| Crystal | Space group | Case | Theory | Remark | Result |
|---|---|---|---|---|---|
| BiGaTeO₆ (112̄0) | P312, No. 149 | film thickness 10.4 Å | TM | - | IP 6.98 eV |
| InGa7P8 | R3m | - | hybrid DFT (HSE06) | - | calculated max. energy gap near EF 2.007 eV; calculated E_gap (HOMO-LUMO) 2.007 eV |
| FeCo₂Pt | P4mm, No. 99 | neutral carbon interstitial, 32-atom supercell, referenced to the pure elements | DFT (r2SCAN) | doubtful: it includes the strain energy of another functional's geometry | energy of formation 1.68 eV |
| Ag₄Al₇ | P1, No. 1 | neutral aluminum on the silver site (site 3 of 4), 33 atoms per supercell | DFT (r2SCAN) | - | average outward breathing displacement of the defect's nearest neighbours -0.013 angstrom; displacement d_max of the most displaced host atom 0.059 angstrom |
| VNiGa | P-6m2 | - | hybrid DFT (HSE06) | - | electronic density of states near the Fermi level (within about 0.2 eV) 0.366 states/eV per atom; mean carrier speed at the Fermi energy 1.703 10⁵ m/s |
| AuAg₅ | Pm, No. 6 | - | r²SCAN-L | - | electronic density of states near the Fermi level (within about 0.4 eV) 0.281 states/eV per atom |
| Ni₂AuCu₈ | C2/m, No. 12 | - | DFT (r2SCAN) | - | calculated E_gap 0.00 eV |
| Ta₂Mn₃Ge | P6₃/mmc, No. 194 | neutral vacancy on the germanium sublattice, 36-atom supercell, referenced to the pure elements | r²SCAN+rVV10 | - | energy of formation 4.10 eV |
| Ba₂YbTaO₆ | I4/mmm, No. 139 | - | DFT (r2SCAN) | - | unit cell dimension a 5.945 angstrom; lattice parameter c 8.408 angstrom |
| FeCo2PdN | P2/m | S substituting for N, 1 in 6 | DFT (PBEsol) | - | electronic density of states near the Fermi level (within about 0.4 eV) 0.979 states/eV per atom; electron spin polarization in an energy window around EF -54.75 %; M_tot per cell 34.71 μ_B; max. atomic spin moment ms 2.488 μ_B |
| HfTiSSe3 | P3m1 | Sb substituting for Se (site 6 of 6), 1 in 18 | rVV10 | - | electronic density of states near the Fermi level (within about 0.4 eV) 0.435 states/eV per atom |
| ScZrN₂ | R3̄m, No. 166 | - | DFT (PBEsol) | - | C13 133.1 GPa; C33 446.8 GPa; C44 182.9 GPa; νH 0.207; polycrystalline longitudinal elastic wave velocity vl 8.912 km/s; shear sound speed (polycrystalline) 5.419 km/s |